Calculations on lithium silver zinc fluoride (Li2AgZnF8) (Cmmm) with DFT (r2SCAN) yield a current spin polarisation P of 24 %.
Calculations on CeBi2O4Te (P4/mmm) with r2SCAN+U yield a current spin polarisation P of -8 %.
Calculations on Sr2SeBr2F (Ibam) with r2SCAN+rVV10 yield a current spin polarisation P of -6 %.
Calculations on cesium lithium nickel chloride (Cs2LiNiCl6) (P-3m1) with r2SCAN+U+rVV10 yield a current spin polarisation P of 100 %.
With r2SCAN+rVV10, we obtain for K3Ce3MnS8 (R-3m) a current spin polarisation P of 100 %.
Calculations on Mn(O2)F4 (P-1) with r2SCAN+rVV10 yield a current spin polarisation P of 100 %.
Calculations on Na3(CO3)2 (Pnnm) with DFT (r2SCAN) yield a current spin polarisation P of -100 %.
With r2SCAN+U, we obtain for potassium neptunium chloride (KNp2Cl8) (P-1) a current spin polarisation P of 100 %.
Calculations on bismuth titanium ruthenium oxide (Bi6Ti3RuO18) (P1) with DFT (r2SCAN) yield a current spin polarisation P of 100 %.
With r2SCAN+rVV10, we obtain for Sr2Eu2SbAsO (I4mm) a current spin polarisation P of 78 %.
With r2SCAN+U+rVV10, we obtain for rubidium vanadium bromide (RbV2Br6) (C2/m) a current spin polarisation P of 100 %.
With r2SCAN+U, we obtain for cesium plutonium fluoride (CsPu2F8) (C2/m) a current spin polarisation P of 100 %.
With r2SCAN+rVV10, we obtain for Am4O3Br4 (Pmm2) a current spin polarisation P of 100 %.
With r2SCAN+U, we obtain for cobalt aluminum oxide (Co3AlO6) (C2/m) a current spin polarisation P of -100 %.
Calculations on Rb3PaPu2Se6 (C2/m) with r2SCAN+rVV10 yield a current spin polarisation P of 100 %.
Calculations on calcium gallium nitride (Ca5Ga2N4) (Cmce) with DFT (r2SCAN) yield a current spin polarisation P of 4 %.
With DFT (r2SCAN), we obtain for lanthanum rhodium oxide (LaRh4O8) (R-3m) a current spin polarisation P of -99 %.
With DFT (r2SCAN), we obtain for yttrium silver fluoride (YAg2F6) (Immm) a current spin polarisation P of -100 %.
With r2SCAN+U, we obtain for thallium plutonium bromide (Tl2Pu2Br7) (Cmmm) a current spin polarisation P of 100 %.
Calculations on potassium lithium chromium oxide (K8Li3Cr4O16) (P1) with r2SCAN+U yield a current spin polarisation P of 100 %.
With r2SCAN+rVV10, we obtain for thallium plutonium vanadium selenide (Tl3Pu2VSe6) (C2/m) a current spin polarisation P of 100 %.
Calculations on lead uranium sulfide (PbUS3) (Pnma) with r2SCAN+rVV10 yield a current spin polarisation P of 100 %.
Calculations on strontium iron tin oxide (Sr2FeSnO6) (P4/mmm) with r2SCAN+U yield a current spin polarisation P of 100 %.
With DFT (r2SCAN), we obtain for Na5Cu3(PO4)4 (P-1) a current spin polarisation P of -100 %.